crystal	system	functional	electronic energy difference (triplet minus singlet) [eV]
gaseous MoCl(NCMe)2⁻	singlet, anion of: bis(acetonitrile)chloromolybdenum	ωB97M-V//ωB97X-D3(BJ)	0.29